According to DFT (PBE), CuSnO$_2$ (Pm) has a density of states within about 0.4 eV of the Fermi level of 0.382 states/eV per atom.
At the optB88-vdW level, Hf3Nb3C2N4 (C2/m) (C2/m order with 33% unlike pairs) shows a density of states within about 0.4 eV of the Fermi level of 0.359 states/eV per atom and an energy relative to the C2/m order with 50% unlike pairs of 3.355 meV/atom.
At the DFT (PBE) level, HgTlPt$_2$Mg$_2$Si$_2$ (P3m1) (ε$_{biax}$ = +0.8% in the (0001) plane) shows a density of states within about 0.4 eV of the Fermi level of 0.325 states/eV per atom, an energy relative to the unstrained cell of 0.892 meV/atom and a mean in-plane stress, positive in tension of 1.052 GPa.
According to DFT (PBE), V$_7$Ta$_3$Si$_6$ (P-62m) has a density of states within about 0.4 eV of the Fermi level of 0.756 states/eV per atom.
At the DFT (PBEsol) level, GaB$_5$P$_3$As$_3$ (P3m1) shows a density of states within about 0.4 eV of the Fermi level of 0.157 states/eV per atom.
According to DFT-LDA, Mo$_2$Ti$_5$C$_3$N$_4$ (Cm) has a density of states within about 0.4 eV of the Fermi level of 0.416 states/eV per atom.
According to optB88-vdW, ReMoS$_3$Se (Pmm2) (-1.6% strain applied along the [010] axis) has a density of states within about 0.4 eV of the Fermi level of 0.449 states/eV per atom.
At the PBE+D3(BJ) level, Pt$_2$SSe$_3$ (C2/m) shows a density of states within about 0.4 eV of the Fermi level of 0.231 states/eV per atom and an energy relative to the Pm order of 0.906 meV/atom.
According to DFT-LDA, Mo$_3$Sn$_3$C$_4$Ge$_2$ (P3m1) (remark: doubtful: the average over energy may be far from the value at the Fermi level itself, and can even change the other way) has a density of states within about 0.4 eV of the Fermi level of 0.397 states/eV per atom.
At the rev-vdW-DF2 level, ReWS$_4$ (P-3m1) (remark: doubtful) shows a density of states within about 0.4 eV of the Fermi level of 0.458 states/eV per atom.
At the vdW-DF2 level, Pt9Al2Ge (P-3m1) shows a density of states within about 0.4 eV of the Fermi level of 0.486 states/eV per atom.
At the DFT-LDA level, GaMn (Pm-3m) (in the unit cell of MnNi) (remark: doubtful) shows a density of states within about 0.4 eV of the Fermi level of 1.518 states/eV per atom.